Calculated properties

crystal; symmetry; system; functional; remark; result
Ba2 Cl1 Cu1 O2; No. 166; (0001)-oriented surface; r²SCAN+rVV10; -; surface energy 0.59 J/m^2
w-AlN; -; Si-on-N substitution; the study of a defect (r²SCAN, against HSE06's band edges); -; "mid-gap defect formation energy in the most favourable chemical-potential limit 6.01 eV; defect emission peak energy 2.38 eV; classical carrier capture barrier ΔEb 2.11 eV"
ScAu2; I4/mmm; -; r2SCAN; -; V/N 18.3 Å3/atom
beta-Li3PO4; Pmn21; gap: HSE06, wavelength: 589, thickness: 500; r²SCAN with independent particles and HSE06's gap; -; high-frequency dielectric constant ε∞ in the independent-particle approximation 2.43
La3 O1 Tl1; No. 221; (111)-oriented surface; r²SCAN+rVV10; -; surface energy 1.17 J/m^2
Sr2CuO2Br; R-3m; -; r²SCAN+rVV10; -; bulk modulus B0 56 GPa
Ac1 Ga2 Mg2; No. 123; (110)-oriented surface; r2SCAN; -; workfunction 3.47 eV
Au1 Br1 O2 Sr2; No. 166; -; r²SCAN+rVV10; -; "calculated density 5.88 g/cm3; decomposition energy (negative if stable) 16 meV per atom; cohesive energy per atom 4.71 eV atom⁻¹"
Ir2 Mg1 Y2; No. 71; (112)-oriented surface; r2SCAN; -; workfunction 3.57 eV
Ga1 I1 Y1; No. 164; -; r²SCAN+rVV10; -; net spin moment 0.00 μ_B/atom
Sc2Au; Pnma; (012) surface; LDA; -; workfunction 3.61 eV
Bi1 Si31; No. 217; -; r2SCAN; -; bulk modulus B0 93 GPa
Ca1 Co2 Ge2; No. 139; (103)-oriented surface, non-spin-polarized; r²SCAN+rVV10; -; workfunction 4.04 eV
orthorhombic OsB2; Pmmn; -; r²SCAN+rVV10; -; ΔHf -0.23 eV atom⁻¹
Al1 Ir2 Lu2; No. 71; (112)-oriented surface; r2SCAN; -; workfunction 3.82 eV
Hf1 Si31; No. 217; (310)-oriented surface; r2SCAN; may be polar; surface energy 1.52 J/m^2
In1 Li2 Rh1; No. 216; (110)-oriented surface; r²SCAN+rVV10; -; surface energy 1.19 J/m^2
wurtzite GaN; -; vanadium-on-Ga substitution; the study of a defect (r²SCAN, against HSE06's band edges); -; mid-gap defect formation energy in the most favourable chemical-potential limit 0.97 eV
LiSn3; I4/mmm; (211) surface; r²SCAN+rVV10; -; surface energy 0.50 J/m^2
SrGaSiH; P3m1; -; r²SCAN+rVV10; -; net spin moment 0.00 μ_B/atom
As26 Ga27 Sb1; No. 216; -; r2SCAN; -; "shear modulus μ 47 GPa; modulus of elasticity 116 GPa"
Ru1 Si31; No. 217; -; r2SCAN; -; V/N 20.1 Å3/atom
Ba2AgO2Br; R-3m; -; r²SCAN+rVV10; -; V/N 26.6 Å3/atom
Ir2 Zn1 Zr2; No. 71; (001)-oriented surface; r2SCAN; -; workfunction 3.23 eV
Br1 La1 Si1; No. 164; -; r²SCAN+D4; -; ΔHf -1.50 eV atom⁻¹
In2 Li1 Rh1; No. 225; (110)-oriented surface; r2SCAN; -; workfunction 4.16 eV
D022-ScAl₃; -; (114)-oriented surface; r²SCAN+rVV10; -; workfunction 3.74 eV
K1 O2 Tl1; No. 166; -; r2SCAN; -; theoretical band-gap energy 1.30 eV
Al1 Zn3; No. 139; -; r²SCAN+rVV10; -; "calculated density 6.31 g/cm3; decomposition energy (negative if stable) 45 meV per atom; cohesive energy per atom 2.15 eV atom⁻¹; DOS(EF) 0.29 per eV per atom"
orthorhombic RuB₂; -; -; r²SCAN+rVV10; -; net spin moment 0.00 μ_B/atom
Al1 Au2 Zr1; No. 225; (211)-oriented surface; r²SCAN+rVV10; -; workfunction 4.13 eV
In3 Sc1; No. 139; (101)-oriented surface; r²SCAN+rVV10; -; workfunction 4.29 eV